## triclinic K2Au2SnS4 (potassium gold tin sulfide) in P-1, No. 2
optB86b-vdW results
enthalpy of formation: -0.71 eV atom⁻¹